First-principles data

| Crystal | System | Method | Remark | Result |
|---|---|---|---|---|
| Si(111), with one H on each top Si atom | etch step (*Si)SiH2F + H2O(g) → *SiH + SiH2F(OH)(g) (H2O breaking the last Si-Si back bond), 1.15 nm² cell | HSE06-D3(BJ)//r²SCAN+rVV10 with a CCSD(T) cluster correction | not checked against measurements | reactant adsorption energy (negative if bound) -0.18 eV; overall reaction energy (isolated reactants to isolated products) -0.86 eV; relative energy of the adsorbed product state (separated reactants = 0) -1.08 eV; desorption energy of the gas-phase product 0.22 eV |
| α-cristobalite SiO2(101) with 4.9 single silanols per nm² | etch step (*O)3Si(SH) + HCl(g) → (*O)3SiCl + H2S(g) (HCl replacing SH), 1.63 nm² cell | r²SCAN+rVV10 | not checked against measurements | reactant adsorption energy (negative if bound) -0.37 eV; overall reaction energy (isolated reactants to isolated products) -0.26 eV; relative energy of the adsorbed product state (separated reactants = 0) -0.70 eV; desorption energy of the gas-phase product 0.44 eV |
| hydrogen-covered silicon (001) 2×1 surface | reaction AsH3(g) + H* → AsH2* + H2(g) (exchange with a surface group; the two bonds swap partners) at a surface Ge atom next to Ge, 2.36 nm² surface cell | ωB97M-V//r²SCAN+rVV10 | not checked against measurements | adsorption energy before reaction (negative if bound) -0.24 eV; reaction energy ΔE, separated reactants → separated products -0.44 eV; energy change from separated reactants to products still adsorbed on the surface -0.51 eV; desorption energy of the gaseous product 0.07 eV |
| (11-20) facet of α-AlF3 | ligand transfer F* + HCl → Cl* + HF, which hands Cl to a top Al atom (originally bonded to 5 F), 1.39 nm² surface cell | r²SCAN+rVV10 | not checked against measurements | adsorption energy before reaction (negative if bound) -0.85 eV; overall reaction energy, separated reactants to separated products 0.27 eV; reaction energy with products still adsorbed, relative to the separated reactants -1.03 eV; product desorption energy 1.31 eV |
| monoclinic ZrO2(-111) with a bridging hydroxyl coverage of 4.5 OH/nm² | reaction O-H* + Ti(NMe2)4 → O-Ti(NMe2)3* + HNMe2 (first ligand exchange), 1.33 nm² surface cell | ωB97M-V//r²SCAN+rVV10 | not checked against measurements | adsorption energy before reaction (negative if bound) -1.82 eV; reaction energy ΔE, separated reactants → separated products -1.69 eV; energy of reaction from isolated reactants to isolated products, at the best site identified -3.12 eV; energy change from separated reactants to products still adsorbed on the surface -1.83 eV; desorption energy of the gaseous product 0.13 eV |
| hydroxylated monoclinic HfO2(-111), with 2.3 terminal OH and 2.3 bridging OH per nm² | reaction O-H* + SiMe3(OEt) → O-SiMe3* + EtOH (first ligand exchange), 1.31 nm² cell | r²SCAN+rVV10 | not checked against measurements | adsorption energy before reaction (negative if bound) -1.28 eV; energy of reaction from isolated reactants to isolated products, at the best site identified -0.53 eV |
| otherwise H-covered 4H-SiC(000-1) | reaction H(g) + CH3* → CH2* + H2(g) (abstraction by a radical) at a surface C atom, a neighbouring C bears H, 0.98 nm² cell | HSE06-D3(BJ)//r²SCAN+rVV10 | not checked against measurements | adsorption energy before reaction (negative if bound) -0.04 eV; reaction energy ΔE, separated reactants → separated products -0.24 eV; energy change from separated reactants to products still adsorbed on the surface -0.31 eV; desorption energy of the gaseous product 0.07 eV |
| β-Si3N4(0001) with 6.0 NH2 and 6.0 NH per nm² | reaction N-H* + HfCp(NMe2)3 → N-Hf(C5H5)(NMe2)2* + HNMe2 (first ligand exchange), 1.50 nm² cell | r²SCAN+rVV10 | not checked against measurements | adsorption energy before reaction (negative if bound) -0.89 eV; reaction energy ΔE, separated reactants → separated products -0.42 eV; energy of reaction from isolated reactants to isolated products, at the best site identified -0.50 eV; energy change from separated reactants to products still adsorbed on the surface 0.01 eV |
| bare Ge(100)-p(2×2) buckled-dimer surface | etch step CCl4(g) → CCl3 (on 1 Ge) + Cl (on 1 Ge) (CCl4 breaking its C-Cl bond), 1.28 nm² surface cell | HSE06-D3(BJ)//r²SCAN+rVV10 | not checked against measurements | adsorption energy before reaction (negative if bound) -0.56 eV; reaction energy from the separated reactants to the product -2.97 eV |